First-principles data

melt-quenched amorphous InGaZnO₄ (quench rate 270 K/ps), In atom (neighbours O at 2.09, 2.10, 2.15, 2.18 and 2.27 Å; nearest metal Ga at 3.15 Å; 2.42 Å from the defect) at an O vacancy (charge +1; the missing O was bonded to 2 In and 2 Zn; nearest metals Zn at 1.8 Å, In at 2.0 Å, Zn at 2.1 Å, In at 2.4 Å and Ga at 3.4 Å); DFT (r2SCAN) (remark: not checked against measurements; a learned potential made the glass; it may ionize in a larger cell; this method's Ga and In couplings were 30 to 70% too small in two measured radicals; the isotropic part lacks core polarization; this form is never the stable one in HSE06); isotropic hyperfine parameter a for In-115: 243 MHz; principal hyperfine parameter Aii of ¹¹⁵In (smallest in magnitude): 239 MHz; ¹¹⁵In A-tensor principal value (middle by absolute value): 241 MHz; ¹¹⁵In hyperfine interaction along the principal axis of strongest coupling: 250 MHz